Computed values

rhombohedral Ca3LaSb3 (space group R3c)
functional: HSE06
calculated least direct gap: 1.08 eV